DD-RSH-CAM predicts that triclinic ZnAsSe₂S in P1̄ (cell parameters taken from ZnPSe₂S) has a calculated smallest direct gap of 2.182 eV.
r²SCAN gives AlB2-type HfB2 in P6/mmm (+3% uniaxial strain along [11-20]) a calculated E_g of 0.00 eV. Experimentally, unstrained HfB2 (P6/mmm) has a band gap of 0 eV (a metal, no gap).
r²SCAN gives ZrIr2Cu in P4/mmm a ρ of 14.89 g/cm^3, an average nearest-neighbor distance ⟨d_NN⟩ of 2.745 Å, a cell length a of 3.999 Å, a c of 3.761 Å and an average distance from the Cu site to its 12 nearest neighbors of 2.772 Å.
HSE06+D3 predicts that orthorhombic SiSSe in Ima2 (remark: without LO-TO splitting) has a highest Γ-point phonon frequency of 603 cm-1.
GGA-PBEsol gives CaMg2Al2N4 in Cm (remark: without LO-TO splitting) a highest Γ-point phonon frequency of 773 cm-1.
GGA-PBEsol predicts that rhombohedral AuSr₂As in R3m has an arithmetic mean of the Voigt and Reuss shear moduli of 15.17 GPa, an E_VRH of 39.37 GPa, a relative total energy (Fm3̄m phase taken as zero) of 134.4 meV per atom, a ν_VRH of 0.298 and a longitudinal sound speed in the polycrystalline material of 2.999 km/s.
GGA-PBEsol gives tetragonal Al₇CuLa₂ in P4mm a calculated E_g of 0.00 eV.
r²SCAN gives orthorhombic Pd₂RbK₃H₄ in Amm2 a static dielectric constant κ of 9.0.